DFT results

Ba1 Pd1 Si3 (space group Fmm2); HSE06; density of states within about 0.4 eV of the Fermi level 0.296 states/eV per atom
Cl3 Cs2 F1 H2 (space group Fmm2), uniaxial strain ε = +2.4% along [100]; r2SCAN; longest distance from Cs to its first shell of neighbours 3.559 Å; mean transverse strain -0.642 %
ordered AgI0.25Cl0.75 (space group Pm-3m); r2SCAN; energy of formation -0.56 eV/atom
Ge2 Mo1 Si2 W1 (space group Amm2); PET-OMat-S (machine-learned potential) (remark: without LO-TO splitting); top optical phonon 352 cm-1
ordered AgBr0.5Cl0.5 (space group Cmmm); AM05 (remark: doubtful); static permittivity 7.0
Ag1 Cu4 La1 (space group F-43m); vdW-DF3-opt1; volume 15.6 Å³/atom
Al3 As3 Ga2 Sb2 (space group Cm), -0.5% isotropic strain within the (001) plane; PBEsol+D3(BJ); calculated smallest direct gap 0.910 eV
Ge2 In1 Sb1 Se5 (space group P3m1); rVV10; bulk modulus 36 GPa
As1 Cl5 Cs2 (space group I4mm); PBEsol (remark: doubtful); hole mass (harmonic mean over directions) 2.455 m_e
As1 Cl6 Mg1 Tl1 (space group P312); HSE06; calculated band gap 3.98 eV
Bi2 S1 Sb1 (space group R-3m); LDA; calculated band gap 0.00 eV
Ag2 Al1 Cu1 (space group Pmmm); r2SCAN; density 8.368 g/cm³; mean distance to the nearest neighbour 2.738 Å; lattice constant a 2.909 Å; lattice constant b 3.685 Å; lattice constant c 5.669 Å; mean distance from the Ag site to its 12 nearest neighbours 2.785 Å
Zn7S3Te4 (space group Imm2), +1.5% shear strain between [001] and [100]; PBEsol; energy relative to the unstrained cell 0.615 meV/atom; shear stress 0.550 GPa
Cu2 La1 Y1 (space group P4/mmm); r2SCAN; volume 22.4 Å³/atom
Au6 Cu1 (space group P4/mmm); HSE06; calculated band gap 0.00 eV
Cd1 Ge2 O8 Zn3 (space group R-3m); r2SCAN; mean electron mass 0.24 m_e